Simulation summary

(101̄0)-oriented wurtzite aluminum arsenide surface, film thickness 3.4 Å / PBE+D3(BJ) (remark: doubtful: it includes the strain energy of another functional's geometry) / γ_surf: 0.78 J m⁻²
HfNi2Si2 (I4/mmm), (100) surface, 5.6 Å film / DFT-PBEsol / γ_surf: 2.49 J m⁻²
(112̄0)-oriented SrAgAs surface (P6₃/mmc, No. 194), film thickness 6.7 Å / DFT (r2SCAN) (remark: doubtful: it includes the strain energy of another functional's geometry) / γ_surf: 0.96 J m⁻²
HgZnSSe (P3m1), (11-20) surface, 4.0 Å film / r2SCAN+D4 (remark: doubtful: it includes the strain energy of another functional's geometry) / γ_surf: 0.28 J m⁻²
(112̄0)-oriented PtSeTe surface (P3̄m1, No. 164), film thickness 7.8 Å / PET-OMAD-S (machine-learned potential) / γ_surf: 0.93 J m⁻²
TaNbC2 (C2/m), (010) surface, 14.2 Å film / DFT-PBE / γ_surf: 3.16 J m⁻²
PdNiGeSi (Pmn21), (100) surface, 3.5 Å film / DFT-PBE / γ_surf: 1.14 J m⁻²
(101̄0)-oriented wurtzite zinc oxide surface (P6₃mc, No. 186), film thickness 11.4 Å / DFT-PBEsol (remark: doubtful: it includes the strain energy of another functional's geometry) / γ_surf: 1.15 J m⁻²
(112̄0)-oriented AuAg surface (R3̄m, No. 166), film thickness 4.4 Å / PET-OMat-S (machine-learned potential) / γ_surf: 0.88 J m⁻²
(001)-oriented iron surface (Fm3̄m, No. 225), film thickness 13.6 Å / DFT (LDA) (remark: doubtful) / γ_surf: 4.17 J m⁻² [lab value: Fe (phase not stated): mean surface energy 2 J/m² (at elevated temperature)]
(112̄0)-oriented WC-type niobium nitride surface, film thickness 5.9 Å / DFT-PBE (remark: doubtful: it includes the strain energy of another functional's geometry) / γ_surf: 2.99 J m⁻²
Sr2Ca2Bi2O (Imm2), (100) surface, 9.6 Å film / DFT-PBEsol / γ_surf: 0.72 J m⁻²
(112̄0)-oriented L11 NiCu surface, film thickness 5.0 Å / DFT-PBE / γ_surf: 2.01 J m⁻²
(010)-oriented TaWO₄ surface (Cmmm, No. 65), film thickness 14.2 Å / DFT-PBEsol (remark: doubtful: it includes the strain energy of another functional's geometry) / γ_surf: 1.41 J m⁻²
(110)-oriented zinc-blende gallium arsenide surface, film thickness 10.2 Å / SCAN (remark: doubtful: it includes the strain energy of another functional's geometry) / γ_surf: 0.73 J m⁻² [lab value: surface energy 0.86 J/m² (zinc-blende, (110) face)]
(110)-oriented Li₂PdIn surface (F4̄3m, No. 216), film thickness 6.7 Å / PW91 (remark: doubtful: it includes the strain energy of another functional's geometry) / γ_surf: 0.85 J m⁻²
Ga2CO (P3m1), (11-20) surface, 5.0 Å film / DFT-PBE / γ_surf: 1.18 J m⁻²
halite (sodium chloride), (110) surface, film thickness 11.9 Å / PET-OMat-S (machine-learned potential) / γ_surf: 0.32 J m⁻² [lab value: NaCl (Fm-3m): surface energy 0.3 J/m² (in air, splitting)]
(010)-oriented W₂MoGeSi₅ surface (Fmm2, No. 42), film thickness 6.8 Å / DFT (LDA) / γ_surf: 2.66 J m⁻²
(112̄0)-oriented ordered Ga₀.₅Al₀.₅P surface (P3m1, No. 156), film thickness 5.8 Å / DFT-PBEsol (remark: doubtful: it includes the strain energy of another functional's geometry) / γ_surf: 0.93 J m⁻²
(100)-oriented In₃P₂As surface (I4/mmm, No. 139), film thickness 5.9 Å / DFT-PBEsol / γ_surf: 0.83 J m⁻²
(100)-oriented ordered Hf₀.₅Ti₀.₅O₂ surface (Pmn2₁, No. 31), film thickness 5.8 Å / vdW-DF-cx (remark: doubtful: it includes the strain energy of another functional's geometry) / γ_surf: 0.47 J m⁻²
CdZnSe2 (R3m), (11-20) surface, 4.2 Å film / revPBE+D3(BJ) (remark: doubtful: it includes the strain energy of another functional's geometry) / γ_surf: 0.48 J m⁻²
(001)-oriented palladium diarsenide surface (Pa3̄, No. 205), film thickness 8.9 Å / DFT-PBE (remark: doubtful: it includes the strain energy of another functional's geometry) / γ_surf: 0.86 J m⁻²
(001)-oriented α-cristobalite silica surface, film thickness 8.9 Å / DFT-PBE / γ_surf: 1.88 J m⁻² [lab value: SiO2 (amorphous): mean surface energy 0.259 J/m² (296 K, surface enthalpy, dried precipitated silica gel, heat of solution calorimetry)]
(101̄0)-oriented Ni₂In₃ surface (P3̄m1, No. 164), film thickness 11.5 Å / MACE-MPA-0 (machine-learned potential) / γ_surf: 1.05 J m⁻²
V2MnFe (P4/mmm), (110) surface, 4.0 Å film / DFT-PBEsol / γ_surf: 2.93 J m⁻²
(010)-oriented Ga₂AsN surface (Cm, No. 8), film thickness 5.3 Å / PET-MAD-S 1.6 (machine-learned potential) / γ_surf: 0.79 J m⁻²
(001)-oriented CaC2-type barium peroxide surface, film thickness 3.4 Å / DFT-PBE (remark: doubtful: it includes the strain energy of another functional's geometry) / γ_surf: 0.22 J m⁻²
(101̄0)-oriented CoAg surface (P6₃/mmc, No. 194), film thickness 9.2 Å / DFT-PBEsol / γ_surf: 0.99 J m⁻²
(100)-oriented YTiGe surface (P4/nmm, No. 129), film thickness 10.0 Å / DFT (r2SCAN) (remark: doubtful: it includes the strain energy of another functional's geometry) / γ_surf: 1.68 J m⁻²
AlCu (R-3m), (10-10) surface, 6.3 Å film / DFT-PBEsol / γ_surf: 1.14 J m⁻²